Computed values

Compound, Space group, System, Method, Energy relative to the unstrained cell [meV/atom], "Mean in-plane stress, positive in tension [GPa]"
In2Si2O7, #12, "+2% biaxial strain in the (001) plane, other dimensions held", PBEsol, 9.634, 6.539
BaTiO3 (barium titanium oxide), #87, "+2% biaxial strain in the (001) plane, other dimensions held", PBE, 4.352, 2.423